Simulation summary

transition-state theory on optB88-vdW//r2SCAN+rVV10 gives the reaction Hf(NMe2)4 → Hf(NMe2)3* + NMe2* (Hf(NMe2)4 = tetrakis(dimethylamido)hafnium) at a full inhibitor layer of aniline (bound by aniline + OH* → C6H6N* + H2O; 4.6 per nm²), less one molecule per cell, on hydroxylated monoclinic HfO$_{2}$(-111) surface with 2.3 terminal and 2.3 bridging OH groups per nm² (A = 1.31 nm², P = 10 Pa) (remark: not checked against measurements; from a constrained structure, not a true saddle; the final products' energy is unknown; with estimated vibrations) a log10 of the net rate per site in s⁻¹, ignoring competing reactions (150 °C) of -50.1, a log10 of the net rate per site in s⁻¹, ignoring competing reactions (250 °C) of -42.2 and a log10 of the net rate per site in s⁻¹, ignoring competing reactions (350 °C) of -36.8.